Simulation summary

* In3Ga4SbAs6 (space group No. 160), (0001) biaxial strain, ε = -2%: r2SCAN strain energy 9.360 meV/atom, mean in-plane stress σ_∥ (positive = tensile) -2.895 GPa
* CdHg3S4 (space group No. 160), +1.2% strain applied along the [11-20] axis: SevenNet-l3i5+D3(BJ) (machine-learned potential) strain energy 0.406 meV/atom, uniaxial stress (tension positive) 0.415 GPa
* Pd2NiSi4 (space group C2/m), +1.6% uniaxial strain along [100]: MACE-MPA-0 (machine-learned potential) strain energy 0.804 meV/atom, uniaxial stress (tension positive) 1.075 GPa
* Mo3Pt5 (space group No. 25), uniaxial [100] strain of +3.6%, laterally clamped: r2SCAN (remark: doubtful) strain energy 21.34 meV/atom
* Ba2BiTaO6 (space group C2/m), +1% uniaxial strain along [100]: PET-MAD-S 1.6 (machine-learned potential) strain energy 0.782 meV/atom, uniaxial stress (tension positive) 1.589 GPa
* Bi3SbSeTe5 (space group No. 6), (001) biaxial strain, ε = -0.5%: rev-vdW-DF2 strain energy 0.334 meV/atom, mean in-plane stress σ_∥ (positive = tensile) -0.319 GPa
* ZnHgSSe (space group No. 156), (10-10) biaxial strain, ε = -1.5%: rVV10+U strain energy 3.038 meV/atom, mean in-plane stress σ_∥ (positive = tensile) -1.253 GPa
* Sn5STe4 (space group No. 166), (10-10) biaxial strain, ε = +2%: r2SCAN strain energy 5.673 meV/atom, mean in-plane stress σ_∥ (positive = tensile) 1.467 GPa
* SiS (space group Cmc21), +0.75% uniaxial strain along [100]: rVV10 strain energy 0.576 meV/atom, uniaxial stress (tension positive) 1.139 GPa
* rutile tin(IV) oxide (space group No. 136), (100) biaxial strain, ε = +1.5%: rigid-ion Morse (force field) strain energy 5.314 meV/atom, mean in-plane stress σ_∥ (positive = tensile) 4.679 GPa
* 3R-WS2 (space group R3m), +0.5% uniaxial strain along [1-100]: SevenNet-l3i5+D3(BJ) (machine-learned potential) strain energy 0.220 meV/atom, uniaxial stress (tension positive) 0.814 GPa
* chalcopyrite cadmium tin diarsenide, uniaxial [100] strain of +2%, laterally clamped: PBEsol strain energy 2.376 meV/atom, uniaxial stress (tension positive) 1.476 GPa
* antimony selenide iodide (space group No. 62), under biaxial strain of +2.25% in the (001) plane, other dimensions fixed: rev-vdW-DF2 strain energy 4.403 meV/atom, mean in-plane stress σ_∥ (positive = tensile) 0.955 GPa
* CaZrSeO6 (space group No. 149), under biaxial strain of +1.6% in the (11-20) plane, other dimensions fixed: PET-OMAD-S+D3(BJ) (machine-learned potential) strain energy 4.471 meV/atom, mean in-plane stress σ_∥ (positive = tensile) 3.430 GPa
* TiWMoCo (space group Imm2), +0.5% uniaxial strain along [010]: PET-OMat-S (machine-learned potential) strain energy 0.183 meV/atom, uniaxial stress (tension positive) 0.832 GPa
* AlB2-type hafnium diboride, +1% strain applied along the [1-100] axis: MACE-MPA-0 (machine-learned potential) strain energy 1.550 meV/atom, uniaxial stress (tension positive) 4.959 GPa
* C4F6 (space group No. 166), under biaxial strain of +3% in the (0001) plane, other dimensions fixed: rVV10 strain energy 1.416 meV/atom, mean in-plane stress σ_∥ (positive = tensile) 0.496 GPa
* HfTiZr4Si4 (space group No. 83), (001) biaxial strain, ε = +1%: PET-OMat-S (machine-learned potential) strain energy 2.554 meV/atom, mean in-plane stress σ_∥ (positive = tensile) 2.234 GPa
* dicobalt boride (space group No. 140), (001) biaxial strain, ε = +2.4%: PET-OMat-S (machine-learned potential) strain energy 12.94 meV/atom, mean in-plane stress σ_∥ (positive = tensile) 9.607 GPa
* RuAsSe (space group No. 4), (001) biaxial strain, ε = +1%: PET-OMAD-S (machine-learned potential) strain energy 3.427 meV/atom, mean in-plane stress σ_∥ (positive = tensile) 3.107 GPa
* C12H8AuN5O3 (space group C2), +1.5% biaxial strain in the (001) plane: r²SCAN+D4+SOC strain energy 0.485 meV/atom, mean in-plane stress σ_∥ (positive = tensile) 0.449 GPa
* BaPtCdGa2 (space group No. 119), -2.25% strain applied along the [110] axis: MACE-MPA-0 (machine-learned potential) strain energy 1.762 meV/atom, uniaxial stress (tension positive) -1.086 GPa
* IrCu2Ni (space group No. 139), (100) biaxial strain, ε = -0.8%: PET-OMat-S (machine-learned potential) strain energy 0.725 meV/atom, mean in-plane stress σ_∥ (positive = tensile) -1.221 GPa
* TiFe2Ga (space group No. 225), (001) biaxial strain, ε = -0.75%: MACE-MPA-0 (machine-learned potential) strain energy 1.071 meV/atom, mean in-plane stress σ_∥ (positive = tensile) -1.832 GPa
* Ca4Ag3Ge (space group R-3m), +1.6% uniaxial strain along [11-20]: SevenNet-l3i5 (machine-learned potential) strain energy 0.987 meV/atom, uniaxial stress (tension positive) 0.777 GPa
* Ba3SrMg2Si4O14 (space group Cm), +2% uniaxial strain along [010]: PET-OMAD-S (machine-learned potential) strain energy 2.159 meV/atom, uniaxial stress (tension positive) 2.385 GPa
* 3R-copper(I) gallium oxide, sheared by +1.12% between the [1-100] and [0001] axes: PBEsol+D3 strain energy 0.107 meV/atom, shear stress 0.261 GPa
* BaZnSb2 (space group No. 129), under biaxial strain of +2.4% in the (001) plane, other dimensions fixed: PBEsol strain energy 11.67 meV/atom, mean in-plane stress σ_∥ (positive = tensile) 2.531 GPa
* cubic boron nitride, (111) biaxial strain, ε = -1%: LDA strain energy 4.056 meV/atom, mean in-plane stress σ_∥ (positive = tensile) -11.41 GPa
* TiNbSn2As2 (space group No. 99), (001) biaxial strain, ε = +1.5%: PET-MAD-S 1.6 (machine-learned potential) strain energy 7.653 meV/atom, mean in-plane stress σ_∥ (positive = tensile) 3.943 GPa
* GeFe2O4 (space group Fd-3m), -1% biaxial strain in the (111) plane: PET-OMat-S (machine-learned potential) strain energy 1.625 meV/atom, mean in-plane stress σ_∥ (positive = tensile) -2.336 GPa
* Mg4IrPtAl2 (space group No. 187), (0001) biaxial strain, ε = -2%: HSE06 strain energy 10.64 meV/atom, mean in-plane stress σ_∥ (positive = tensile) -5.455 GPa